Computed values

Calculations on the band of the rock of OH2 bonded to La (mixed with the wag of OH2 bonded to La; one mode per cell) at the reacting site before the step La-O-H* + HfCl4 → La-O-HfCl3* + HCl (earlier: LaCp3 binds at O-H and loses Cp as CpH, then H2O replaces the grafted group's Cp with OH, releasing CpH (twice)) on alpha-cristobalite SiO2 (101) surface carrying 4.9 × 10¹⁴ single silanols/cm² (1.6 nm² cell) with r²SCAN+rVV10 (remark: not checked against measurements; other bonds also changed, which the equation doesn't show; less sure, as it couples to atoms that were held) yield a surface-normal component of the infrared intensity per cell of 52 km/mol.